DFT results

| Formula | Case | Functional | Result |
|---|---|---|---|
| intermediate in the aqueous cleavage of the Si-N bond of SiCl(OH)2-NHSiH3 (a cluster model of nitride with leftover Cl) by HF2⁻ | 3 further explicit waters, etchant at 1 mol/L, associative path; at this point: adduct | ωB97M-V/SMD//B3LYP-D4 | Si(central)–N(leaving) Wiberg index 0.46; q_IAO(central Si) 1.80 e; q_IAO(leaving N) -0.96 e; WBI(Si–F, new bond) 0.58 |
| second transition state (TS2) for breaking the Si-N bond of the Si3N4 model cluster Si(NH2)2(OH)-N(SiH3)2 with H2PO4⁻(aq) | 3 further explicit waters, etchant at 1 mol/L, associative path; at this point: H transfer | ωB97M-V/SMD//B3LYP-D4 | Si(central)–N(leaving) Wiberg index 0.66; q_IAO(central Si) 1.75 e; q_IAO(leaving N) -1.34 e |